DFT results

## InGaZnO₄ (amorphous, low density, 5.53 g/cm³), O atom (neighbours Ga at 1.86 Å (which has 4 O), In at 2.10 Å (5 O), In at 2.10 Å (4 O); 2.46 Å from the defect) at interstitial H (charge 0; as H on metal; nearest metals Zn at 1.8 Å, In at 2.2 Å, In at 3.0 Å, Zn at 3.1 Å and Zn at 3.3 Å)
HSE06 on r2SCAN geometries results
remark: a learned potential made the glass; the structure isn't a minimum in HSE06; this form is never the stable one in HSE06
¹⁷O a_iso: -18.1 MHz
principal ¹⁷O HFCC (smallest in magnitude): -10.4 MHz
oxygen-17 principal hyperfine parameter A of intermediate magnitude: -10.5 MHz
¹⁷O hyperfine principal value (largest in magnitude): -33.4 MHz

## β-silicon nitride, O at the N position neighboring a N vacancy defect, charge -1, spin 1/2, on the N site with 3 Si at a mean 1.73 Å and the N site with 3 Si at a mean 1.74 Å, about Cs symmetry, nucleus: Si with 4 N at 1.72 to 1.75 Å, 3.14 Å from the atom with the most spin, mean of 2 alike
r2SCAN on HSE06 geometries results
∫(ρ↑ − ρ↓) dV over the atom's Voronoi cell: 0.003 electrons

## α-quartz silica [P3₂21], Pt at an interstitial site, charge +1, spin 1/2, about C2 symmetry, nucleus: O with 2 Si at 1.61 to 1.63 Å, 2.67 Å from the atom with the most spin, mean of 2 alike
hybrid DFT (HSE06) results
¹⁷O HFC principal value A_ii (lowest in magnitude): -18.6 MHz
oxygen-17 hyperfine interaction tensor eigenvalue with the middle absolute value: -18.6 MHz
largest-magnitude principal value of the ¹⁷O hyperfine tensor: -27.8 MHz
core-polarisation term of the isotropic ¹⁷O HFCC: 1.91 MHz

## amorphous HfO₂ surface with an OH density of 6.7 nm⁻², reaction CH3O3S* + H* → MeSO3H at a full inhibitor layer of methanesulfonic acid (bound by MeSO3H + OH* → CH3SO3* + H2O; 4.2 per nm²), A = 1.19 nm² per cell
HSE06-D3(BJ)//r2SCAN+rVV10 results
remark: r2SCAN+rVV10 missed its lab check on layers' densities and losses; a higher saddle may lie on the way; one patch of a glass that a learned potential made
activation barrier: 1.30 eV

## adsorbate-free Ru(0001), band of the symmetric Ru-O stretch of O bonded to three Ru (one mode per cell) at the reacting site after the step MoO2Cl2 → MoOCl2* + O*, in-plane cell area of 1.0 nm²
r2SCAN+rVV10 results
remark: the product may have lower forms
bond length averaged over the stretching bonds: 1.987 angstrom
longitudinal interatomic force constant (Cartesian IFC) of the bond: 9.9 eV/Å²

## CF₂ adsorbed on the hydroxylated α-Al₂O₃ (0001) surface (15.3 bridging OH nm⁻²), intact molecule, surface coverage 0.73 nm^-2
r2SCAN+rVV10 results
net Bader charge of the adsorbate: -0.25 e
VL shift upon adsorption: 0.71 eV

## CH₃N(CH₂)CH₂C(CH₂)O/Cu(111)
r2SCAN+rVV10//rev-vdW-DF2 results
remark: the same calculation in rev-vdW-DF2 missed its lab check
energy of formation from CH₄(g), H₂O(g), NH₃(g) and H₂(g): 6.08 eV